Calculated properties

Within DFT-r2SCAN, a substitutional chlorine impurity (Cl_O) in low-density (4.75 g cm⁻³) amorphous InGaZnO4 (charge -1, as a chloride ion, with two electrons trapped near it, with Cl bonded to Ga at 2.30 Å, Zn at 2.43 Å, In at 2.81 Å) (remark: a learned potential made the glass) is found to have a highest harmonic vibrational frequency of the defect atoms (host fixed) of 251 cm^-1 and a Bader charge q_Bader of that Cl of -0.64 e.